Computed values

## LaNbO₆Pb₂ (Fm-3m, #225), at the lattice parameters of Ba₂LaNbO₆
HSE06@PBE results
calculated E_g (direct): 2.869 eV

## Re₂S₃Se₃W, two-dimensional structure
HSE06@PBE results
calculated E_g (direct): 0.984 eV

## Sr2PdO3 (Immm)
HSE06@PBE results
calculated E_g (direct): 2.299 eV

## B3 AlP, -0.8% strain applied along the [110] axis
DFT (LDA) results
calculated E_g (direct): 3.045 eV
experiment: unstrained AlP (F-43m): smallest direct gap = 3.62 eV

## CuLaOS (P4/nmm, #129), uniaxial ε_[110] = +3%, ε_⊥ = 0
HSEsol results
calculated E_g (direct): 2.807 eV
experiment: unstrained CuLaOS (ZrCuSiAs type, P4/nmm): band gap = 3.1 eV

## AlAs₄Ga₄N (I-4m2, #119)
PBE0 results
calculated E_g (direct): 1.587 eV

## GaLaO₆Sc₂ (R3, #146), at the lattice parameters of LaGaAl₂O₆
hybrid DFT (HSE06) results
calculated E_g (direct): 6.514 eV

## Bi₄SSeTe₄ (C2/m, #12), at 6 GPa
rSCAN results
remark: doubtful: the gap is so narrow that the bands may be crossed or inverted
calculated E_g (direct): 0.101 eV

## cubic BiK₃
DFT (LDA) results
calculated E_g (direct): 0.371 eV

## O₆Pb₂SnTi (P4/mmm, #123)
revPBE results
calculated E_g (direct): 1.762 eV

## Ga₂SSe (P2₁/m, #11)
HSE06@PBE results
calculated E_g (direct): 2.203 eV

## BaHfO₆PbZr (Pmmm, #47)
HSE06@PBE results
calculated E_g (direct): 4.836 eV